Computed values

amorphous indium gallium oxide with an atomic In:Ga ratio of 2:1, O atom (neighbours In at 2.08 Å (which has 5 O), In at 2.11 Å (5 O), In at 2.18 Å (6 O); 2.24 Å from the defect) at an O vacancy (charge +2; the missing O was bonded to 3 In; nearest metals In at 2.2 Å, In at 2.3 Å, In at 2.5 Å, In at 3.4 Å and In at 3.4 Å) / LAK on r2SCAN geometries (remark: such values missed their lab check; a learned potential made the glass) / quadrupole coupling C_Q of ¹⁷O 5.17 MHz / field-gradient asymmetry η 0.29
amorphous indium gallium oxide with an atomic In:Ga ratio of 1:2, O atom (bonded to 3 Ga; 2.81 Å from the defect) at an O vacancy with two H 3.5 and 4.1 Å away (charge 0; as two H on metals; the missing O was bonded to 1 In and 2 Ga; the metals nearest to the vacant site are Ga at 2.0 Å, In at 2.0 Å, Ga at 2.3 Å, In at 3.0 Å and In at 3.5 Å) / r²SCAN (remark: such values missed their lab check; a learned potential made the glass) / quadrupole coupling C_Q of ¹⁷O 6.42 MHz / field-gradient asymmetry η 0.29